1. gas-phase dissociative electron attachment e⁻ + CuCp(OH2) → Cu(OH2) + Cp⁻: PBE0-D3(BJ)//ωB97X-D3(BJ) (remark: not checked against measurements) thermodynamic threshold energy at 0 K 1.08 eV